Formula, Symmetry, Method, Remark, ΔH_f [eV per atom]
SnGeS2SeTe, P1, r²SCAN+D3(BJ), -, -0.24
TaWMoSi6, "I4mm, no. 107", rev-vdW-DF2, doubtful: it includes the strain energy of another functional's geometry, -0.32
Y6C2PS3, "C2/m, no. 12", TM, doubtful: it includes the strain energy of another functional's geometry, -1.63
Zr5AgIn4, P4/mmm, optB88-vdW, doubtful: it includes the strain energy of another functional's geometry, -0.26